Calculated properties

TiCoGe (space group P-6m2) by SCAN+rVV10 → net spin moment 0.25 μB/atom
Ag3CoAl4 (space group P4/mmm) by hybrid DFT (HSE06) → net spin moment 0.15 μB/atom
MnV2 (space group I41/amd) by AM05 → net spin moment 0.50 μB/atom
GeCu2O4 (space group Fddd), +2% biaxial strain in the (110) plane by HISS → net spin moment 0.00 μB/atom
NbVFe (space group Imma), +2.4% (010) biaxial strain by PBEsol+SOC → net spin moment 0.29 μB/atom
MnTe (space group F-43m) by TM (remark: not the ground state) → net spin moment 2.48 μB/atom
BaCoCu2O4 (space group P4/mmm), cell parameters taken from SrCoCu2O4 by DFT (r2SCAN) (remark: doubtful: the run may have ended in a false, metastable or unconverged electronic or spin state) → net spin moment 0.27 μB/atom
WFe2 (space group Fd-3m) by DFT (r2SCAN) → net spin moment 1.65 μB/atom
Co3Pt6NiPd2 (space group P-1) by DFT-LDA → net spin moment 0.73 μB/atom
D03-ordered triiron aluminide, +1% (001) biaxial strain by DFT (r2SCAN) → net spin moment 1.84 μB/atom; vs observed: unstrained Fe3Al (Fm-3m): saturation moment per atom = 1.3 μB
Ca2PtFeN (space group P4/mmm) by hybrid DFT (HSE06) → net spin moment 0.61 μB/atom
Fe6InPb5 (space group Imm2) by DFT (PBEsol) → net spin moment 1.05 μB/atom
V2SSeTe2 (space group P3m1) by r²SCAN+rVV10 → net spin moment 0.41 μB/atom
ScPtCoIn (space group F-43m) by DFT (r2SCAN) → net spin moment 0.29 μB/atom
Fe2Pd3Zn (space group P4/mmm) by AM05 → net spin moment 1.12 μB/atom
HfFe2Pd9 (space group P-3m1) by rSCAN (remark: not the ground state) → net spin moment 0.73 μB/atom